Computed values

Within r2SCAN, Sc3Ni2In in P4/mmm is found to have a mean interband ε2 from 800 to 2500 nm of 15.
Sc2AlGe in P21/m was studied in r2SCAN, where its mean interband ε2 from 800 to 2500 nm equals 23.
Within r2SCAN, Nb3Cr8Al in R3m, no. 160 is found to have a mean interband ε2 from 800 to 2500 nm of 45.
Within r2SCAN, PdPtB in P2/m is found to have a mean interband ε2 from 800 to 2500 nm of 12.
Ba2Zn2GeSi in P-6m2, no. 187 was studied in r2SCAN, where its mean interband ε2 from 800 to 2500 nm equals 12.
W3MnB4 in Pmm2 was studied in r2SCAN, where its mean interband ε2 from 800 to 2500 nm equals 43.
Within r2SCAN, PdAu6Zn2 in C2/m, no. 12 is found to have a mean interband ε2 from 800 to 2500 nm of 28.
Within r2SCAN, CuAg2Au6 in C2/m, no. 12 is found to have a mean interband ε2 from 800 to 2500 nm of 19.